First-principles data

At the PBEsol+DMFT level, PdSe (#166) shows a largest long-lived d-shell local moment in the paramagnetic state of 0.030 μ_B, a largest instantaneous d-shell magnetic moment of 0.863 μ_B and an effective mass enhancement of 1.038.

According to PET-OMat-S (machine-learned potential), Al₅CoTaTi₃ (#99) (remark: without LO-TO splitting) has a maximum zone-center phonon frequency (no LO-TO splitting) of 355 cm⁻¹.

At the MS1 level, GaLi₃Te₄ (#121) shows a DOS within ~0.2 eV of EF of 0.427 states/eV per atom.

According to DFT (r2SCAN), Ga₂Sc₃N₅ (#119) (under biaxial strain of -3.6% in the (001) plane) has an ε⊥ (normal to the (001) plane) of 4.099 %.

At the DFT (r2SCAN) level, Co₃Ru₂Si₁₀ (#166) (pressurized to 10 GPa) shows a cell volume per atom of 12.8 Å^3/atom.

At the rMS-RPBEl level, AsSe₂ (#5) shows an electron effective mass m* of 0.93 mₑ.

At the DFT (PBEsol) level, CdCrO₆I (#163) shows a formation energy of -1.13 eV atom⁻¹.

According to rVV10, C₆Cl₆ (#14) has a cell volume per atom of 17.9 Å^3/atom.